Crystal & Space group & System & Method & N(E) within ~0.4 eV of E_F [states/eV per atom] \\
\hline
Cr & Im-3m & yttrium on a lattice site, on 1 of 32 sublattice sites & LDA & 0.759 \\
As3 Cd4 Na1 & R-3m & mercury dopant on a cadmium site (3-fold site), on 1 of 16 sublattice sites & r²SCAN+SOC & 0.048 \\